Simulation summary

formula & case & method & remark & result \\
\hline
initially bare bixbyite Y$_{2}$O$_{3}$(111) carrying 4.6 substitutional S per nm² on O sites & reaction O(surface) + H2S(g) → S(surface) + H2O(g), 1.94 nm² cell & rev-vdW-DF2//r2SCAN+rVV10 & not checked against measurements; a rebuilt layer, which a real surface needn't reach & coverage-averaged reaction energy, 0 → this coverage 0.13 eV; average ΔE of reaction over the coverage range from 3.1 per nm² to the present coverage 0.31 eV \\
fluorinated anatase TiO$_{2}$(101) slab with 5.2 terminal F nm⁻² and 5.2 bridging F nm⁻², in which 2.6 O nm⁻² have been exchanged, each for 2 F & reaction O(surface) + 2 HF(g) → 2 F(surface) + H2O(g), 1.16 nm² cell & r2SCAN+rVV10 & not checked against measurements; a rebuilt layer, which a real surface needn't reach & coverage-averaged reaction energy, 0 → this coverage -0.79 eV; average ΔE of reaction over the coverage range from 1.7 per nm² to the present coverage -0.90 eV \\